At the rev-vdW-DF2 level, an ordered monolayer of the thiol C12H10S (R-SH → RS* + H*, R = biphenyl-4-yl, H* on a surface anion) on clean monoclinic HfO₂(1̄11) (remark: this kind of calculation missed its lab check; at one density or more, protons moved, so the layer isn't quite the equation's product) shows a packing density with the lower energy per molecule (2.29 vs. 4.58) of 2.29 molecules/nm².